Simulation summary

Formula  System  Theory  Remark  Result
dimerized Si(100) (2×1) with a monolayer of F, one on each dimer atom  O atom (bonded to Mo, and to Si of the surface) of intact adsorbed MoO2Cl2, coverage 0.85 per nm²  r²SCAN on r²SCAN+rVV10 geometries  a bond of the surface opens; less sure, as electrons probably drifted into a level that the hole pulls down  Q_Bader of O (final state, incl. core-hole charge) -0.85 e; Bader electrons gained by the adsorbate upon core-hole creation (overestimates the charge transfer) 0.26
NMe3 adsorbed on diamond(100)-(2×1), with one H on each dimer atom  coverage 0.99 per nm², intact  r²SCAN+rVV10  -  q_ads (Bader, net) 0.00 e; vacuum energy level shift on adsorption -0.22 eV
PH3 adsorbed on bare monoclinic ZrO2(-111)  coverage 0.75 per nm², intact  r²SCAN+rVV10  not checked against measurements  E_ads (negative for stable adsorption) -0.70 eV
single Sn atom inserted into an amorphous SiN:H network with 20 at.% H  Fermi level at mid-gap  HSE06 on r²SCAN geometries  not checked against measurements; the glass is a bond-switching model; no lower charge was tried; the guest binds to a flaw of the glass in some cells  thermodynamically stable charge state 0.00 e
regular Hf atom (as a self-trapping site) near the interface of amorphous HfO2 on amorphous SiO2  1.7 Å into the amorphous HfO2 from interface 1, at a site bonded to 6 O  HSE06  one site in one model; this method missed its lab check  isotropic Hf-177 hyperfine coupling constant of the atom with the largest spin density, charge state -1 105.1 MHz
gas-phase ion-pair formation e⁻ + SiMe(NC4H8) → SiMe⁻ + NC4H8⁺ (rearranged) + e⁻  ligand: pyrrolidino  ωB97M-V//ωB97X-D3(BJ)  not checked against measurements  thermochemical onset at 0 K 8.52 eV
electron-impact dissociative attachment of SnF3 gas forming SnF2 and F⁻  -  CCSD(T)//ωB97X-D3(BJ)  not checked against measurements  thermochemical onset at 0 K -0.78 eV
polar orthorhombic (Pca21) Hf0.5Zr0.5O2 with Ti on 12.5% of the cation sites  (001) film at +2% biaxial strain, one quasi-random Hf14Zr14Ti4O64 cell  PBEsol  not checked against measurements  lattice parameter a 5.330 angstrom; b 5.092 angstrom; unit-cell parameter c 4.984 angstrom
O2 interstitial in amorphous In-Zn oxide with a cation ratio of In:Zn = 1:3  at a site beside a void where it rests at charge 0 as a triplet O2 molecule, with O bonded to Zn at 2.36 Å, and O bonded to Zn at 2.31 Å, Fermi level at the conduction band minimum, against O2 gas  DD-PBE0  a learned potential made the glass; not checked against measurements, and a related check on crystals missed; without dispersion; one site in one model; includes a lasting rearrangement of the glass  energy of formation for charge state 0 2.47 eV
oxygen interstitial (O_i) in amorphous Ga-Zn oxide with Ga:Zn = 1:2  at a site where it rests at charge 0 as a peroxide ion, with O bonded to Zn at 1.92 Å, Zn at 2.08 Å, and O bonded to Ga at 1.88 Å, Zn at 2.03 Å  HSE06  a learned potential made the glass; not checked against measurements, and a related check on crystals missed; the RPA puts such levels lower in energy; one site in one model; includes a lasting rearrangement of the glass  (0/2−) thermodynamic transition level below the conduction band edge 1.37 eV
isolated neutral Ga–Ta atom pair  lowest electronic state found, relative to the separate atoms  scalar-relativistic PBE0  not checked against measurements  interaction energy ΔE_int at 0.35 Å 7910.8 eV; interaction energy ΔE_int at 0.4 Å 5335.6 eV; interaction energy ΔE_int at 0.45 Å 3732.8 eV; interaction energy ΔE_int at 0.5 Å 2681.1 eV; interaction energy ΔE_int at 0.6 Å 1429.4 eV; interaction energy ΔE_int at 0.7 Å 778.6 eV
Mn solute atom at the [1-10]-axis Σ11 symmetric tilt CSL boundary on the (332) plane of fcc Cu  substituting for Cu 3.6 Å from the boundary plane, one solute atom per 1.20 nm²  r²SCAN  this method missed its lab check  solute binding energy relative to a substitutional site in bulk Cu, negative if bound -0.09 eV
organosilicate glass (SiCOH) with CH2 as a quarter of its bridges (modelled as Si32C16O48H32)  reaction Si-C + H2 → Si-H + H-C of one molecule with one Si-C bond, at one 1.86 Å bond picked as typical, with the attacked Si bonded to 2 O and 2 C, and the leaving C to 2 H and 2 Si at angles of 107°, 110° and 115° to the bond  PBE0-D3(BJ) on r²SCAN+rVV10 geometries  the same calculation in r2SCAN+rVV10 missed its lab check on reaction energies; the glass is a bond-switching model  ΔE_rxn (vs. free molecule + empty glass, negative = favourable) 0.84 eV
clean Al(111)  Si atom (in Cl3Si; bonded to 3 Cl, and to Al of the surface) of reacted SiCl4 (split into Cl3Si (on Al) and Cl (on Al)), coverage 0.91 per nm²  PBEsol ΔSCF on r²SCAN+rVV10 geometries  its lab check passed, but had no case like this; other products may be lower  binding energy of the Si 2p3/2 photoemission line (zero at the Fermi level, calibrated using one measured line) 101.65 eV
amorphous indium gallium zinc oxide with an atomic ratio of In:Ga:Zn = 1:3:2  Ga atom (bonded to 4 O; 3.91 Å from the defect) at an O vacancy (charge 0; the missing O was bonded to 1 In, 1 Ga and 1 Zn; nearest metals Zn at 1.7 Å, In at 2.0 Å, Ga at 2.6 Å, Zn at 3.2 Å and Ga at 3.6 Å)  LAK on r²SCAN geometries  such values missed their lab check; a learned potential made the glass; the sign means little, as η is near 1  gallium-71 quadrupolar coupling C_Q -11.3 MHz
unsupported (110) nanosheet comprising 8 cationic layers of orthorhombic Pca21-HfO2  polar axis c, with 3 NH3 taken up on each face per 36 Å² cell  one-shot HSE06 on r²SCAN+rVV10 orbitals and geometries  not checked against measurements; some molecules are loosely bound and turn easily; sensitive to the arrangement of H; the k-mesh can miss a band edge  electron affinity from the bulk CBM, averaged over both surfaces -0.09 eV